Compound & Space group & System & Theory & Wavenumber of the lowest-lying optical phonon at the Brillouin zone centre (negative if imaginary) [1/cm] \\
\hline
hexagonal-diamond Ge & - & under uniaxial strain of +3% in the [11-20] direction & DFT-PBE & 52.23 \\
ZnSiN₂ & R3m, No. 160 & under biaxial strain of -2.4% in the (0001) plane, other dimensions fixed & DFT-PBEsol & 156.7 \\
VFe₂Hf & Fm-3m, No. 225 & - & SevenNet-0 (machine-learned potential) & 150.9 \\
Cu₆S₅Te & P3m1, No. 156 & - & PET-OMat-S (machine-learned potential) & 23.83 \\